Calculated properties

bare Ru(10$\bar{1}$0) slab, reaction MoO2Cl2 → MoO2Cl* + Cl* at a full inhibitor layer of (dimethylamino)trimethylsilane (bound by SiMe3(NMe2) → SiC5H14N* + ½ H2; 2.2 per nm²), less one molecule per cell,, 0.92 nm² supercell by rev-vdW-DF2//r²SCAN+rVV10 (remark: not checked against measurements; its electronic state is in doubt; r2SCAN+rVV10's magnetism here may be an artefact) => transition-state energy relative to the separated reactants -3.72 eV, E(adsorbed products) − E(separated reactants) -4.15 eV
bare Cu(111) slab, reaction Ru(EtCp)(dmpd) → C14H19Ru* + H* (by C-H scission; Ru(EtCp)(dmpd) = (2,4-dimethylpentadienyl)(ethylcyclopentadienyl)ruthenium) at a full inhibitor layer of acetylacetone (enol) (bound by Hacac → C5H7O2* + ½ H2; 2.7 per nm²), less one molecule per cell,, at a gas pressure of 10 Pa, in a 1.48 nm² simulation cell by transition-state theory on optB88-vdW//r²SCAN+rVV10 (remark: not checked against measurements; the inhibitors move aside, over an unknown barrier; with estimated vibrations) => Arrhenius activation energy referenced to the adsorbed state at 250 °C 1.57 eV, base-10 logarithm of the unimolecular rate constant from the adsorbed state in s⁻¹ at 250 °C -1.1, log10 of the backward rate constant (s⁻¹) at 250 °C 6.0, decadic logarithm of the reaction probability per incident molecule at 250 °C -8.5
aminated (001) surface of monoclinic HfO$_{2}$ with bridging NH$_{2}$ and OH densities of 3.8 and 3.8 nm⁻², respectively, reaction MoOCl4 → MoOCl3* + Cl*, at a gas pressure of 10 Pa, in a 1.06 nm² simulation cell by transition-state theory on r²SCAN+rVV10 (remark: this method missed its lab check on sticking probabilities; the saddle may be that of another motion; the slab has a lower form) => lg(A/s⁻¹) for the forward reaction of the adsorbed reactant, T = 250 °C 12.2, base-10 logarithm of the unimolecular rate constant from the adsorbed state in s⁻¹ at 250 °C 11.8
bare W(110) slab, reaction [C7H5O2]* + Hf(NMe2)4 → NMe2* + [C7H5O2]Hf(NMe2)3* (Hf(NMe2)4 = tetrakis(dimethylamido)hafnium) at a full inhibitor layer of benzoic acid (bound by PhCOOH → C7H5O2* + ½ H2; 2.0 per nm²), at a gas pressure of 10 Pa, in a 1.48 nm² simulation cell by transition-state theory on rev-vdW-DF2//r²SCAN+rVV10 (remark: not checked against measurements; with estimated vibrations) => base-10 logarithm of the unimolecular rate constant from the adsorbed state in s⁻¹ at 250 °C -15.0
a-SiO$_{2}$ (4.1 OH/nm²), reaction O-H* + Ru(EtCp)2 → O-Ru(EtCp)* + EtCpH (Ru(EtCp)2 = bis(ethylcyclopentadienyl)ruthenium) at a full inhibitor layer of 1,3-diisopropylimidazol-2-ylidene (bound by IiPr + H* → C9H17N2*; 0.7 per nm²), at a gas pressure of 10 Pa, in a 1.45 nm² simulation cell by transition-state theory on rev-vdW-DF2//r²SCAN+rVV10 (remark: not checked against measurements; one patch of a glass that a learned potential made; the product can fall back, so it assumes a further step that takes 1 s; the slab has a lower form; with estimated vibrations) => log10 of the net turnover frequency in s⁻¹ at 250 °C, neglecting competing reactions -14.2, log10 of the net turnover frequency in s⁻¹ at 350 °C, neglecting competing reactions -11.2
TiN(111) whose next N layer is entirely O, with one O in three carrying H, and with the surface product of O-H* + MoO$_{2}$Br$_{2}$ → O-MoO$_{2}$Br* + HBr, reaction MoO2Br* + H2 → MoHO2* + HBr, 0.93 nm² supercell by r²SCAN+rVV10 (remark: a structure isn't fully relaxed) => QTAIM charge of the reacting Mo atom at the transition state 2.33 e, QTAIM charge of the reacting Br atom at the transition state -0.15 e
β-Si$_{3}$N$_{4}$(0001) surface terminated with 6.0 Si-H and 6.0 NH groups per nm², reaction Si-H* + MoF6 → Si-F* + MoHF5, at a gas pressure of 10 Pa, in a 1.50 nm² simulation cell by transition-state theory on optB88-vdW//r²SCAN+rVV10 (remark: r2SCAN+rVV10 missed its lab check on sticking probabilities; includes a rearrangement of the surface; the adsorbed molecule has a nearly broken bond) => Arrhenius activation energy referenced to the adsorbed state at 250 °C 1.65 eV, base-10 logarithm of the unimolecular rate constant from the adsorbed state in s⁻¹ at 250 °C -4.5
uncovered cubic TaN(100) in a distorted form, reaction Ta(NMe2)5 → Ta(NMe2)4* + NMe2* (Ta(NMe2)5 = pentakis(dimethylamido)tantalum) at a full inhibitor layer of bis(dimethylamino)dimethylsilane (bound by SiMe2(NMe2)2 → SiC4H12N* + C2H6N*; 1.3 per nm²), less one molecule per cell,, 1.54 nm² supercell by rev-vdW-DF2//r²SCAN+rVV10 (remark: not checked against measurements; its electronic state is in doubt; the ideal slab's distortion is peculiar to this cell) => E(adsorbed products) − E(separated reactants) -1.45 eV